Computed values

Mn1 Pt2 Ti1 in P4/mmm
functional: MS2
remark: doubtful: it includes the strain energy of another functional's geometry
E_f: -0.78 eV per atom